DFT results

Calculations on Pb₃Ti₂O₇ (Pmmn) with r2SCAN+rVV10 yield a calculated lowest direct bandgap of 1.87 eV.
Calculations on Ba₂IrTaO₆ (Fm3̄m) with DFT-HSE06 yield a calculated lowest direct bandgap of 3.30 eV.
Calculations on Cs₂GeI₃Cl (Imm2) with DFT-HSE06 yield a calculated lowest direct bandgap of 1.79 eV.
With DFT-r2SCAN, we obtain for Ag₆S₅ (P1) a calculated lowest direct bandgap of 1.58 eV.
Calculations on Pb₄SnSe₅ (I4/m) with DFT-HSE06 yield a calculated lowest direct bandgap of 0.41 eV.
Calculations on Na2Te (Fm-3m) with DFT-HSE06 yield a calculated lowest direct bandgap of 2.93 eV.
With DFT-HSE06, we obtain for CsNb₂HO₅ (I4₁md) a calculated lowest direct bandgap of 4.07 eV.
Calculations on Rb4Zr3Se14 (C2/c) with DFT-HSE06 yield a calculated lowest direct bandgap of 2.25 eV.